First-principles data

crystal & symmetry & system & method & remark & result \\
\hline
gaseous MoO(HCOO)(OH)Cl2 & - & - & ωB97X-D3(BJ) & - & dipole moment 1.87 D \\
adsorbed N atom (N_ad) on free-standing monolayer 1T-SnSe$_2$ & - & - & dielectric-dependent range-separated hybrid r2SCAN & the same atoms are lower as another defect; such values missed their lab check & transition level above valence band (+1/0) 0.80 eV; transition level below conduction band (+1/0) 1.56 eV; transition level relative to the vacuum level (+1/0) -6.24 eV \\
diffusion of the interstitial N along the (114)[1-10] symmetric tilt grain boundary in C11b MoSi2 & - & - & PBEsol & not checked against measurements & migration barrier (along [1-10]) 1.38 eV; migration barrier (along [22-1]) 1.38 eV; migration barrier in the easiest direction minus the bulk's 0.44 eV; migration barrier in the easiest direction minus the bulk's, plus the segregation energy -1.80 eV \\
zincblende Si$_{0.5}$Ge$_{0.5}$ & - & Mn interstitial ($\mathrm{Mn_{i}}$), an ordered alloy, charge 0, spin 3/2, about C3v symmetry, nucleus: Ge with 4 Si at 2.40 to 2.48 Å and 1 Mn at 2.77 Å, 2.77 Å from the atom with the most spin, mean of 3 alike & HSE06 & the ground state is unsure; the isotropic part lacks core polarization & isotropic ⁷³Ge hyperfine coupling a -3.08 MHz; axial ⁷³Ge hyperfine coupling b (A∥ = a + 2b) -0.63 MHz \\
substitution of Si by Cu at the coincidence interface formed by the Si-terminated (111) surface of CoSi$_2$ and the (0001) surface of Ti & - & most open Si site substituted, 1 solute/0.86 nm², supercell of 7:12 surface cells, relative rotation 10.9°, strain in Ti -2.2% and -2.2% & r2SCAN & not checked against measurements; an idealized interface, with no sites tried inside the Ti; the partner has distorted; the host has moments that may be an artifact; the interface was relaxed in a higher electronic state & segregation energy from a substitutional site in bulk CoSi2 (negative if bound) -0.26 eV \\
amorphous In-Ga-Zn oxide (In:Ga:Zn = 1:3:6) & - & hydroxyl's O at interstitial H (charge -1; with two electrons trapped on metals) & HSE06 ΔSCF on r2SCAN geometries & a learned potential made the glass; without the cell's charged background, about 0.2 eV higher per unit of positive charge; some sites may ionize in a larger cell; some sites include a lasting rearrangement of the glass; most sites are probably less stable than at charge +1 & core-level O 1s binding-energy shift (relative to its element's mean in the defect-free film, mean over 32 sites) 0.87 eV; core-level O 1s binding-energy shift (relative to its element's mean in the defect-free film, lowest of 32 sites) -0.16 eV; core-level O 1s binding-energy shift (relative to its element's mean in the defect-free film, highest of 32 sites) 2.14 eV; core-level O 1s binding-energy shift (relative to its element's mean in the defect-free film, mean over the 7 sites where it's bonded to 1 Ga and 1 Zn) 0.90 eV; core-level O 1s binding-energy shift (relative to its element's mean in the defect-free film, mean over the 9 sites where it's bonded to 1 Ga and 2 Zn) 1.23 eV; core-level O 1s binding-energy shift (relative to its element's mean in the defect-free film, mean over the 3 sites where it's bonded to 1 In and 2 Zn) 0.84 eV \\
sapphire (Al$_2$O$_3$) & - & Rh substitutional on Al ($\mathrm{Rh_{Al}}$), charge -3, spin 1/2, about C1 symmetry, nucleus: O with 4 Al at 1.85 to 2.00 Å, 2.97 Å from the atom with the most spin & DD-PBE0 on HSE06 geometries & this charge is never the stable one & isotropic ¹⁷O hyperfine coupling a -16.0 MHz; axial ¹⁷O hyperfine coupling b (A∥ = a + 2b) -2.46 MHz; quadrupole coupling eQVzz/h of ¹⁷O 2.24 MHz; net spin on the atom (in its Voronoi cell) 0.023 electrons \\
a-Ga-Zn-O (cation ratio Ga:Zn = 1:1) & - & Ga atom (bonded to 4 O; 2.93 Å from the defect) at interstitial H (charge -1; as a hydroxyl; nearest metals Zn at 2.4 Å, Ga at 2.5 Å, Ga at 2.6 Å, Zn at 2.6 Å and Ga at 2.9 Å) & HSE06 on r2SCAN geometries & such values missed their lab check; a learned potential made the glass; metals trap two of the electrons & quadrupole coupling C_Q of ⁷¹Ga -20.4 MHz \\
a-In-Zn-O (cation ratio In:Zn = 5:1) & - & In atom (bonded to 6 O; 3.87 Å from the defect) at interstitial H (charge -1; as H on metal; nearest metals Zn at 1.8 Å, In at 2.0 Å, In at 3.3 Å, In at 3.3 Å and In at 3.4 Å) & LAK on r2SCAN geometries & such values missed their lab check, which had only other elements; a learned potential made the glass; usually not the lowest form at this charge & quadrupole coupling C_Q of ¹¹⁵In -268 MHz \\
cubic AsGa & - & Ga-on-As antisite ($\mathrm{Ga_{As}}$), total magnetic moment 1 μB for q = -1 and 0 μB for q = -2 & HSE06 & such energies were too low in their lab check & vertical emission energy if radiative (electron capture at charge -1) 0.35 eV; vertical photoionization energy (electron release from charge -2) 0.80 eV; vertical emission energy if radiative (hole capture at charge -2) 0.55 eV; vertical photoionization energy (hole release from charge -1) 1.00 eV \\
Ge-substituted InAlP$_2$ (P-4m2, 12.5% of the In sublattice, dopant concentration 1.4×10²¹ cm⁻³) & - & ordered alloy supercell, periodic charge-neutral doping, pristine r2SCAN lattice constants, SOC not included & TASK on r2SCAN geometries & not checked against measurements & computed mean energy of the minority-spin Ge s level in the gap (above the valence band edge) 2.32 eV; computed bottom of the minority-spin Ge s level in the gap (above the valence band edge) 2.01 eV; computed top of the minority-spin Ge s level in the gap (above the valence band edge) 2.47 eV; filling of the minority-spin Ge s level in the gap 3 %; share on Ge of the minority-spin Ge s level in the gap 29 % \\
Si & Fd$\bar{3}$m, No. 227 & Fe substituting for Si at the 90° Shockley partial, Burgers vector 1/6⟨112⟩, line along ⟨110⟩, glide plane (111), core structure: glide set, with the single-period reconstruction, one defect per 15.4 Å of line & r2SCAN & - & distance from Fe to its nearest atom (in the bulk, charge -1) 2.37 Å; Löwdin charge of Fe (in the bulk, charge -1) 0.96 e; Hirshfeld moment of Fe (in the bulk, charge -1) 3.45 μB \\